Computed values

When TaTiW₄ [Cmm2] is calculated with PBEsol+SOC, the electronic DOS in a window of about ±0.2 eV centered on the Fermi energy is 0.844 states/eV per atom.